First-principles data

PBEsol gives V2UO6 in C2/m, monoclinic a density of 6.922 g/cm³, a mean distance to the nearest neighbour of 1.929 Å, a lattice constant a of 9.866 Å, a lattice constant b of 3.677 Å, a lattice constant c of 6.721 Å and a β of the conventional cell of 120.9 °. r2SCAN predicts that In4BN2As3 in R3m, rhombohedral has a density of 5.970 g/cm³, a mean distance to the nearest neighbour of 2.180 Å, a lattice constant a of 3.802 Å, a lattice constant c of 48.18 Å and a mean distance from the N site to its first shell of neighbours of 2.096 Å. HSE06 gives Li2Na2AgRb3Te4 in Fmm2, orthorhombic a density of 3.825 g/cm³, a mean distance to the nearest neighbour of 3.024 Å, a lattice constant a of 9.817 Å, a lattice constant b of 10.34 Å, a lattice constant c of 15.98 Å and a mean distance from the Ag site to its 9 nearest neighbours of 3.689 Å. PBEsol predicts that Ca2Ge4Se3S3 in P2/m, monoclinic has a density of 4.471 g/cm³, a mean distance to the nearest neighbour of 2.770 Å, a lattice constant a of 6.829 Å, a lattice constant b of 3.941 Å, a lattice constant c of 9.711 Å and a β of the conventional cell of 90.00 °. PBEsol predicts that PbSiP2 in P3m1, trigonal has a density of 4.729 g/cm³, a mean distance to the nearest neighbour of 2.350 Å, a lattice constant a of 3.722 Å, a lattice constant c of 8.699 Å and a mean distance from the P site to its first shell of neighbours of 2.313 Å. r2SCAN predicts that Au in R-3m, rhombohedral has a density of 18.63 g/cm³, a mean distance to the nearest neighbour of 2.890 Å, a lattice constant a of 2.890 Å, a lattice constant c of 21.85 Å and a mean distance from the Au site to its 12 nearest neighbours of 2.918 Å. Experiment gives Au (native gold, Fm-3m) a density of 19.3 g/cm³. r2SCAN+D3(BJ) gives RnF3 in P2_1/c, monoclinic a density of 6.107 g/cm³, a mean distance to the nearest neighbour of 2.061 Å, a lattice constant a of 6.535 Å, a lattice constant b of 7.348 Å, a lattice constant c of 6.330 Å and a β of the conventional cell of 93.31 °. PBEsol gives NaBSe2 in I-42d, tetragonal a density of 4.096 g/cm³, a mean distance to the nearest neighbour of 2.273 Å, a lattice constant a of 6.232 Å, a lattice constant c of 8.005 Å and a mean distance from the Na site to its 4 nearest neighbours of 2.852 Å. r2SCAN predicts that Zr2V3Cu in R-3m has a density of 6.828 g/cm³, a mean distance to the nearest neighbour of 2.688 Å, a lattice constant a of 5.046 Å, a lattice constant c of 13.19 Å and a mean distance from the Zr site to its 16 nearest neighbours of 3.060 Å. r2SCAN+D3(BJ) gives Nb5Se2 in I4/mmm, tetragonal a density of 7.955 g/cm³, a mean distance to the nearest neighbour of 2.731 Å, a lattice constant a of 3.348 Å, a lattice constant c of 23.18 Å and a mean distance from the Se site to its 9 nearest neighbours of 2.979 Å. rVV10 gives InTe2 in Pa-3, cubic a density of 5.666 g/cm³, a mean distance to the nearest neighbour of 2.922 Å, a lattice constant a of 7.570 Å and a shortest distance from In to another atom of 3.190 Å. r2SCAN predicts that Ga2In4N3As3 in P-4m2, tetragonal has a density of 6.090 g/cm³, a mean distance to the nearest neighbour of 2.262 Å, a lattice constant a of 3.803 Å, a lattice constant c of 16.32 Å and a mean distance from the N site to its 4 nearest neighbours of 2.192 Å. r2SCAN gives Co6V5Si in Cmmm, orthorhombic a density of 7.490 g/cm³, a mean distance to the nearest neighbour of 2.451 Å, a lattice constant a of 4.035 Å, a lattice constant b of 12.13 Å, a lattice constant c of 5.766 Å and a mean distance from the Co site to its 8 nearest neighbours of 2.482 Å. HSE06 predicts that Sr2AuP in R3m has a density of 5.154 g/cm³, a mean distance to the nearest neighbour of 3.096 Å, a lattice constant a of 4.450 Å, a lattice constant c of 22.72 Å and a mean distance from the Sr site to its 6 nearest neighbours of 3.204 Å. PBEsol predicts that FeCo3 in P6_3/mmc, hexagonal has a density of 9.134 g/cm³, a mean distance to the nearest neighbour of 2.455 Å, a lattice constant a of 4.922 Å, a lattice constant c of 4.032 Å and a mean distance from the Fe site to its 12 nearest neighbours of 2.465 Å. PBEsol gives Ru2ScGeSi in I4mm, tetragonal a density of 7.214 g/cm³, a mean distance to the nearest neighbour of 2.487 Å, a lattice constant a of 4.119 Å, a lattice constant c of 9.438 Å and a mean distance from the Sc site to its 18 nearest neighbours of 3.183 Å. r2SCAN gives V2Ga in Cmcm a density of 6.976 g/cm³, a mean distance to the nearest neighbour of 2.565 Å, a lattice constant a of 4.084 Å, a lattice constant b of 12.04 Å, a lattice constant c of 3.323 Å and a mean distance from the Ga site to its 14 nearest neighbours of 2.798 Å. r2SCAN gives Ga2In6N in Fm-3m, cubic a density of 6.876 g/cm³, a mean distance to the nearest neighbour of 2.568 Å, a lattice constant a of 9.336 Å and a mean distance from the In site to its first shell of neighbours of 2.359 Å. r2SCAN gives Al4AuNi in P3m1, trigonal a density of 6.745 g/cm³, a mean distance to the nearest neighbour of 2.608 Å, a lattice constant a of 2.870 Å, a lattice constant c of 12.55 Å and a mean distance from the Au site to its 12 nearest neighbours of 2.818 Å. PBEsol gives RuCeSbO in P4/nmm, tetragonal a density of 8.691 g/cm³, a mean distance to the nearest neighbour of 2.459 Å, a lattice constant a of 4.185 Å, a lattice constant c of 8.270 Å and a mean distance from the Sb site to its 4 nearest neighbours of 2.553 Å. PBEsol gives UZn2Ge2 in I4/mmm a density of 9.754 g/cm³, a mean distance to the nearest neighbour of 2.630 Å, a lattice constant a of 3.886 Å, a lattice constant c of 11.59 Å and a mean distance from the Zn site to its 4 nearest neighbours of 2.540 Å. PBEsol gives Gd2O3 in P6_3/mmc, hexagonal a density of 7.694 g/cm³, a mean distance to the nearest neighbour of 2.240 Å, a lattice constant a of 3.748 Å, a lattice constant c of 12.86 Å and a mean distance from the Gd site to its first shell of neighbours of 2.292 Å. Measurements on Gd2O3 (Ia-3) find a density of 7.407 g/cm³ (291 K, pycnometry). r2SCAN+D3(BJ) predicts that NaGaSe2 in Ibam has a density of 4.652 g/cm³, a mean distance to the nearest neighbour of 2.613 Å, a lattice constant a of 7.506 Å, a lattice constant b of 7.512 Å, a lattice constant c of 6.347 Å and a mean distance from the Na site to its 8 nearest neighbours of 3.193 Å. r2SCAN predicts that Y2TiMoCSi2 in Cm has a density of 5.169 g/cm³, a mean distance to the nearest neighbour of 2.317 Å, a lattice constant a of 11.13 Å, a lattice constant b of 3.863 Å, a lattice constant c of 7.124 Å and a β of the conventional cell of 125.1 °. r2SCAN predicts that AuSr2SbO6 in C2/m, monoclinic has a density of 6.845 g/cm³, a mean distance to the nearest neighbour of 2.070 Å, a lattice constant a of 11.05 Å, a lattice constant b of 5.444 Å, a lattice constant c of 5.113 Å and a β of the conventional cell of 111.5 °. r2SCAN gives MnCr2ZrO8 in Cm, monoclinic a density of 4.423 g/cm³, a mean distance to the nearest neighbour of 1.836 Å, a lattice constant a of 12.22 Å, a lattice constant b of 3.801 Å, a lattice constant c of 6.381 Å and a β of the conventional cell of 106.6 °. PBEsol gives WTa3S6 in R3, rhombohedral a density of 8.918 g/cm³, a mean distance to the nearest neighbour of 2.422 Å, a lattice constant a of 5.670 Å, a lattice constant c of 18.44 Å and a mean distance from the S site to its 4 nearest neighbours of 2.447 Å. HSE06+D3 predicts that C14H24Sn2 in C2/m, monoclinic has a density of 1.635 g/cm³, a mean distance to the nearest neighbour of 1.145 Å, a lattice constant a of 14.60 Å, a lattice constant b of 10.93 Å, a lattice constant c of 5.740 Å and a β of the conventional cell of 107.5 °. r2SCAN gives Al6Zn2Zr3Hf in R3m, rhombohedral a density of 6.019 g/cm³, a mean distance to the nearest neighbour of 2.760 Å, a lattice constant a of 5.291 Å, a lattice constant c of 25.42 Å and a mean distance from the Zr site to its 16 nearest neighbours of 3.118 Å. r2SCAN predicts that Hf4CO2N in P4/mmm, tetragonal has a density of 13.72 g/cm³, a mean distance to the nearest neighbour of 2.257 Å, a lattice constant a of 3.212 Å, a lattice constant c of 18.11 Å and a mean distance from the Hf site to its 6 nearest neighbours of 2.269 Å. PBEsol predicts that Ta2Ca3O3Te4 in P6_3, hexagonal has a density of 6.433 g/cm³, a mean distance to the nearest neighbour of 2.367 Å, a lattice constant a of 10.16 Å, a lattice constant c of 6.013 Å and a mean distance from the Te site to its first shell of neighbours of 2.819 Å. r2SCAN predicts that SrCaPd8Sn4 in I422 has a density of 8.624 g/cm³, a mean distance to the nearest neighbour of 2.768 Å, a lattice constant a of 8.106 Å, a lattice constant c of 8.521 Å and a mean distance from the Pd site to its 11 nearest neighbours of 2.915 Å.